First-principles data

Meep, on r²SCAN with the gap of HSE06 predicts that Sr2InOsO6 in P21/c has a polarization extinction ratio (PER) of the wire grid at 193 nm of 16.7 dB and a WGP transmittance at 193 nm of 41 %.

Meep, on r²SCAN gives ThNiAg in Cmcm a polarization extinction ratio (PER) of the wire grid at 193 nm of 14.9 dB and a WGP transmittance at 193 nm of 27 %.

Meep, on r²SCAN with the gap of HSE06 gives Sm6RuO12 (samarium ruthenium oxide) in R-3, #148 a polarization extinction ratio (PER) of the wire grid at 193 nm of 18.1 dB and a WGP transmittance at 193 nm of 38 %.

Meep, on r²SCAN+U with the gap of HSE06 gives Ni3Fe2(HPO3)4(SeO3)2·2H2O in P-1, #2 (gap: HSE06, wavelength: 193, period: 100, width: 30, height: 150) a polarization extinction ratio (PER) of the wire grid at 193 nm of 9.2 dB and a WGP transmittance at 193 nm of 57 %.

Meep, on r²SCAN+rVV10 predicts that Ta3Ni7 intermetallic in C2/m, #12 has a polarization extinction ratio (PER) of the wire grid at 193 nm of 15.6 dB and a WGP transmittance at 193 nm of 32 %.

Meep, on r²SCAN gives Ni5SnSe2 (nickel tin selenide) in I4/mmm, #139 a polarization extinction ratio (PER) of the wire grid at 193 nm of 20.8 dB and a WGP transmittance at 193 nm of 27 %.

Meep, on r²SCAN+U with the gap of HSE06 predicts that Cu3Mo2O9 in Pnma has a polarization extinction ratio (PER) of the wire grid at 193 nm of 34.7 dB and a WGP transmittance at 193 nm of 26 %.

Meep, on r²SCAN+rVV10 gives Cu2MgGeTe4 in I-42m (gap: own, wavelength: 193, period: 100, width: 30, height: 150) a polarization extinction ratio (PER) of the wire grid at 193 nm of 20.9 dB and a WGP transmittance at 193 nm of 31 %.

Meep, on r²SCAN+U with the gap of HSE06 predicts that K2Cu3Ge5O14 in P-1, #2 has a polarization extinction ratio (PER) of the wire grid at 193 nm of 8.4 dB and a WGP transmittance at 193 nm of 58 %.

Meep, on r²SCAN+U with the gap of HSE06 predicts that NaV3O7 in Pmmn (gap: HSE06, wavelength: 193, period: 100, width: 30, height: 150) has a polarization extinction ratio (PER) of the wire grid at 193 nm of 26.4 dB and a WGP transmittance at 193 nm of 25 %.

Meep, on r²SCAN+rVV10 predicts that fcc Pr in Fm-3m has a polarization extinction ratio (PER) of the wire grid at 193 nm of -3.4 dB and a WGP transmittance at 193 nm of 12 %.

Meep, on r²SCAN gives Tl2CuBr4 (thallium copper bromide) in P4/mmm, #123 (gap: own, wavelength: 193, period: 100, width: 30, height: 150) a polarization extinction ratio (PER) of the wire grid at 193 nm of 22.0 dB and a WGP transmittance at 193 nm of 28 %.

an index that was given by hand predicts that TbTeBr in Pmmn, #59 (gap: HSE06, wavelength: 193, period: 100, width: 30, height: 150) (remark: with an index that was given by hand) has a polarization extinction ratio (PER) of the wire grid at 193 nm of 32.2 dB, a WGP transmittance at 193 nm of 26 %, a film n at 193 nm of 2.33 and a thin-film extinction coefficient (k) at λ = 193 nm of 1.61.

Meep, on r²SCAN gives In3AlBi4 in P-43m a polarization extinction ratio (PER) of the wire grid at 193 nm of 6.7 dB and a WGP transmittance at 193 nm of 27 %.

Meep, on r²SCAN predicts that MoMn2B4 (molybdenum manganese boride) in Immm, #71 has a polarization extinction ratio (PER) of the wire grid at 193 nm of 26.6 dB and a WGP transmittance at 193 nm of 30 %.

Meep, on r²SCAN gives Sc3Ir2 intermetallic in I4/mmm, #139 a polarization extinction ratio (PER) of the wire grid at 193 nm of 15.9 dB and a WGP transmittance at 193 nm of 31 %.